compound	functional	remark	longitudinal sound velocity [km s⁻¹]	transverse sound speed cT [km s⁻¹]
non-crystalline SiBOxNy (Si:B = 90:10, O:N = 10:90)	r²SCAN+rVV10	a learned potential made the glass	9.74	5.64
amorphous B69Si23Ca8 oxide	r²SCAN+rVV10	a learned potential made the glass	4.63	2.62
non-crystalline SiBOxNy (Si:B = 53:47, O:N = 75:25)	r²SCAN+rVV10	a learned potential made the glass; the cells have voids	6.43	3.70
non-crystalline SiAlCaBOxNy (Si:Al:Ca:B = 38:27:19:16, O:N = 62:38)	r²SCAN+rVV10	a learned potential made the glass	6.96	4.00
non-crystalline SiBAlOxNy (Si:B:Al = 71:20:9, O:N = 80:20)	r²SCAN+rVV10	a learned potential made the glass	6.64	3.84
amorphous B42Si40Al11Zn7 oxide	r²SCAN+rVV10	a learned potential made the glass	4.87	2.92
amorphous Si69B31 oxide	r²SCAN+rVV10	a learned potential made the glass	5.35	3.22
non-crystalline BAlSiOxNy (B:Al:Si = 47:33:20, O:N = 55:45)	r²SCAN+rVV10	a learned potential made the glass	7.67	4.35
non-crystalline Si0.49Al0.17B0.17Ca0.17O1.66	r²SCAN+rVV10	a learned potential made the glass	5.66	3.25
non-crystalline AlSiBOxNy (Al:Si:B = 64:25:11, O:N = 61:39)	r²SCAN+rVV10	a learned potential made the glass	8.33	4.71
non-crystalline B0.58Si0.27Al0.15O1.635	r²SCAN+rVV10	a learned potential made the glass	4.67	2.77
non-crystalline Al0.32Zn0.25P0.23B0.2O1.605	r²SCAN+rVV10	a learned potential made the glass	5.38	3.01